Within r2SCAN+rVV10, a surface O atom (bonded to Ga, and to C of the adsorbate; 0.2 Å below the adsorbate-free surface's top heavy atom) beside intact adsorbed CF2 on bare amorphous InGaZnO4 substrate (coverage 0.86 per nm²) (remark: one small patch, and a learned potential made the glass; at best metastable, as a reacted form is lower; a bond of the surface opens) is found to have a r(O-Ga) of 1.82 angstrom and an oxygen–carbon bond distance to the adsorbate of 1.35 angstrom.